First-principles data

## ScMn4Al8 (I4/mmm), (101) surface, ending in half a plane of Al over Al and Mn2Al2
r²SCAN results
WF: 4.29 eV

## Ba8N7Ni6 (C2/c), (010) slab, outermost layer 2 Ba, subsurface 2 N
r²SCAN results
WF: 2.30 eV

## Al8Cu4Y (I4/mmm), (110) slab, outermost layer 2 Al, subsurface 2 Al and 2 Cu
r²SCAN results
WF: 4.43 eV

## AsLaOPd (P4/nmm), (001) slab, outermost layer As, subsurface 2 Pd
r²SCAN results
WF: 4.49 eV

## A15 AuNb3, (100) slab, outermost layer Nb2Au, subsurface Nb
r²SCAN results
WF: 4.45 eV

## AgTe2Se (I4mm), (112) surface, ending in AgTe over TeSe
r²SCAN+rVV10 results
WF: 4.90 eV

## Ge2LiPr (Pnma), (100) slab, outermost layer Li, subsurface Pr
r²SCAN results
WF: 3.03 eV

## HfMn6Sn6 (P6/mmm), (0001) slab, outermost layer Sn, subsurface 3 Mn
r²SCAN results
WF: 4.63 eV

## C54 Ge2Ti, (010) slab, outermost layer Ge, subsurface Ti
r²SCAN results
WF: 4.61 eV

## Pt4Si (P4/nmm), (001) slab, outermost layer half a layer of Si, subsurface 2 Pt
r²SCAN results
WF: 5.11 eV

## NbTe4 (P4/ncc), (100) slab, outermost layer 2 Te, subsurface Te
r²SCAN+rVV10 results
WF: 3.91 eV

## RhRuSnZn (F-43m), (100) slab, outermost layer RuRh, subsurface ZnSn
r²SCAN results
WF: 4.13 eV

## Mg2PtSr (Cmcm), (100) slab, outermost layer Mg2PtSr, subsurface Mg2PtSr
r²SCAN results
WF: 3.12 eV

## In2Rh3S2 (R-3m), (0001) slab, outermost layer half a layer of In, subsurface S
r²SCAN results
WF: 4.71 eV

## MoN (P6_3/mmc), (10-11) slab, outermost layer Mo, subsurface N, N, Mo and N
r²SCAN results
WF: 4.73 eV
experimental value: MoN (phase not stated): work function 5.33 eV (capacitor top electrode material)

## Co6Si2B (P-62m), (11-20) surface, ending in 2 Co over Si2B
r²SCAN results
WF: 4.54 eV